First-principles data

Task: estimate the rev-vdW-DF2 result for a (11$\bar{2}$0) slab of TiLi$_{2}$N$_{2}$ (#164) (thickness t = 6.1 Å).
Answer: valence band maximum below the vacuum level 4.07 eV

Task: estimate the hybrid DFT (HSE06) result for the (010) surface of In2AlBSb4 (Cm) (6.4 Å film).
Answer: valence band maximum below the vacuum level 4.97 eV